With ωB97X-D3(BJ), we obtain for gaseous PH(OMe) (name: hydrido(methoxo)phosphorus) a Hirshfeld partial charge on phosphorus of 0.09 e, a Hirshfeld charge on the terminal H atom bonded to the central P of -0.01 e, a methoxy group Hirshfeld charge q(OMe) of -0.08 e, an unpaired spin population on phosphorus from Hirshfeld analysis of 0.81, a net Hirshfeld spin population at the lone H ligand of the central P of 0.03 and a Hirshfeld spin on the OMe ligand of 0.16.
Calculations on gaseous PCl2⁺ (singlet, cation of: phosphorus dichloride) with ωB97X-D3(BJ) yield a Hirshfeld partial charge on phosphorus of 0.58 e and a Hirshfeld charge per Cl atom of 0.21 e.
Calculations on gaseous POBr3 (name: tribromooxophosphorus) with ωB97X-D3(BJ) yield a Hirshfeld partial charge on phosphorus of 0.34 e, a Hirshfeld partial charge on oxygen of -0.36 e and a Hirshfeld charge per Br atom of 0.01 e.
Calculations on gaseous PCl2(OSiMe3)⁻ (doublet, anion of: dichloro(trimethylsiloxy)phosphine) with ωB97X-D3(BJ) yield a Hirshfeld partial charge on phosphorus of 0.14 e, a minimum Hirshfeld charge on a single Cl atom of -0.44 e, a most positive Hirshfeld charge on a single Cl atom of -0.43 e, a Hirshfeld charge on the trimethylsiloxo ligand of -0.28 e, an unpaired spin population on phosphorus from Hirshfeld analysis of 0.75 and a Hirshfeld spin on each Cl of 0.06.
With ωB97X-D3(BJ), we obtain for gaseous PO(OH)⁺ (doublet, cation of: hydroxooxophosphorus) a Hirshfeld partial charge on phosphorus of 0.87 e, a Hirshfeld charge on the terminal O atom bonded to the central P of -0.09 e, a Hirshfeld charge on the hydroxyl group of 0.22 e, an unpaired spin population on phosphorus from Hirshfeld analysis of 0.49, a net Hirshfeld spin population at the lone O ligand of the central P of 0.35 and a Hirshfeld spin population of the OH ligand of 0.16.
With ωB97X-D3(BJ), we obtain for gaseous POF⁻ (doublet, anion of: fluorooxophosphorus) a Hirshfeld partial charge on phosphorus of -0.20 e, a Hirshfeld partial charge on oxygen of -0.52 e, a Hirshfeld partial charge on fluorine of -0.28 e, an unpaired spin population on phosphorus from Hirshfeld analysis of 0.73, an unpaired spin population on oxygen from Hirshfeld analysis of 0.22 and an unpaired spin population on fluorine from Hirshfeld analysis of 0.06.
With ωB97X-D3(BJ), we obtain for gaseous PH2(OMe) (name: methoxyphosphine) a Hirshfeld partial charge on phosphorus of 0.14 e, a Hirshfeld charge per terminal H on the central P atom of -0.02 e and a methoxy group Hirshfeld charge q(OMe) of -0.11 e.
With ωB97X-D3(BJ), we obtain for gaseous PH2(OtBu) (name: (tert-butoxy)phosphine) a Hirshfeld partial charge on phosphorus of 0.13 e, a Hirshfeld charge per terminal H on the central P atom of -0.02 e and a t-butoxide ligand charge (Hirshfeld) of -0.08 e.
With ωB97X-D3(BJ), we obtain for gaseous P(OH)3 (name: trihydroxyphosphine) a Hirshfeld partial charge on phosphorus of 0.28 e, a lowest Hirshfeld group charge among the hydroxyl ligands of -0.11 e and a highest sum of O and H Hirshfeld charges within one hydroxo ligand of -0.08 e.